Crystal & Method & Remark & Work function of the metal surface exposed by separating the interface [eV] & Work of separation with slabs frozen at the interface geometry [J m-2] \\
\hline
CaSi gate on ZrO$_{2}$ & DFT (r2SCAN) & a learned potential made the glass & 2.79 & 2.61 \\